Calculated properties

We ran BEEF-vdW on AlCo3Pd3Pt (C2/c) and found that its net magnetization is 0.72 μ_B/atom.